compound & system & functional & remark & −E_ads, relative to the free atom (positive for stable adsorption) [eV] \\
\hline
single In adatom on bare W-terminated WC(0001) & unreacted adsorbed state & PBEsol & the same calculation in r2SCAN+rVV10 missed its lab check & 2.95 \\
isolated Bi adatom on Pt(111) & unreacted adsorbed state & PBEsol & the same calculation in r2SCAN+rVV10 missed its lab check & 4.79 \\
one Mn adatom on O/Mo(110) (θ_O = 0.5 ML, 2×1 order, O in threefold hollows) & including reactions with the surface & PBEsol & the same calculation in r2SCAN+rVV10 missed its lab check; it reacts with the surface, and a lower structure may well be missing & 2.97 \\
a single Re adatom on graphene & unreacted with the surface & PBEsol & the same calculation in r2SCAN+rVV10 missed its lab check & 0.76 \\
a single In adatom on TiN(111), with a full layer of F in the places of the next N & unreacted with the surface & RPBE & the same calculation in r2SCAN+rVV10 missed its lab check; an idealized termination & 0.74 \\
isolated In adatom on the clean p(2×2) buckled-dimer Ge(100) surface & unreacted adsorbed state & HSE06+D3(BJ)//r2SCAN+rVV10 & the same calculation in r2SCAN+rVV10 missed its lab check & 2.43 \\
isolated Re adatom on single-layer WS2 & unreacted adsorbed state & rev-vdW-DF2 & the same calculation in r2SCAN+rVV10 missed its lab check; the intact adatom is only metastable & 1.36 \\
a single Zn adatom on bare θ-TaN(0001), ending in Ta & unreacted with the surface & r2SCAN+rVV10 & this method missed its lab check; the program warned about an electronic state; the slab's magnetism may be an artefact & 2.26 \\
single Zn atom adsorbed on clean GaAs(110) & unreacted adsorbed state & r2SCAN+rVV10 & this method missed its lab check & 1.02 \\
single niobium adatom supported on monolayer SnS2 in the 1T phase & including reactions with the surface & HSE06+D3(BJ)//r2SCAN+rVV10 & the same calculation in r2SCAN+rVV10 missed its lab check; it reacts with the surface, and a lower structure may well be missing & 5.89 \\
a single Zn adatom on bare rutile TiO2(110) & unreacted with the surface & r2SCAN+rVV10 & this method missed its lab check; depends on the slab's thickness & 0.39 \\
isolated Mo adatom on single-layer MoSe2 & unreacted adsorbed state & PBEsol & the same calculation in r2SCAN+rVV10 missed its lab check & 1.45 \\
single Pd adatom on α-cristobalite SiO2(101) with 4.9 F per nm² & unreacted adsorbed state & HSE06+D3(BJ)//r2SCAN+rVV10 & the same calculation in r2SCAN+rVV10 missed its lab check; an atom lies within the surface & 0.44 \\
single Pd adatom on the bare wurtzite ZnO(10-10) surface & unreacted adsorbed state & r2SCAN+rVV10 & this method missed its lab check & 2.22 \\
isolated Mn adatom on Ag(111) & unreacted adsorbed state & r2SCAN+rVV10 & this method missed its lab check & 2.02 \\
a single Ag adatom on β-Si3N4(10-10) with 4.5 NH2 and 4.5 NH per nm² & unreacted with the surface & HSE06+D3(BJ)//r2SCAN+rVV10 & the same calculation in r2SCAN+rVV10 missed its lab check & 0.60 \\
single antimony adatom supported on monolayer HfS2 in the 1T phase & unreacted adsorbed state & PBEsol & the same calculation in r2SCAN+rVV10 missed its lab check & 1.01 \\
lone copper adatom on the bare (001) facet of monoclinic-phase WO3 & unreacted adsorbed state & PBEsol & the same calculation in r2SCAN+rVV10 missed its lab check & 3.54 \\
lone zinc adatom on otherwise adsorbate-free β-Mo2N(001) & unreacted adsorbed state & r2SCAN+rVV10 & this method missed its lab check; the slab's magnetism may be an artefact & 1.80 \\
single Fe_ad on clean W2N(001) (β-Mo2N type, tetragonal) & including reactions with the surface & r2SCAN+rVV10 & this method missed its lab check; it reacts with the surface, and a lower structure may well be missing; the slab's magnetism may be an artefact; the surface is metastable, as it has a lower form & 4.93 \\
single Bi atom adsorbed on clean RuAl(110) & unreacted adsorbed state & PBEsol & the same calculation in r2SCAN+rVV10 missed its lab check & 4.20 \\
single bismuth adatom supported on monolayer PtSe2 in the 1T phase & unreacted adsorbed state & rev-vdW-DF2 & the same calculation in r2SCAN+rVV10 missed its lab check & 0.86 \\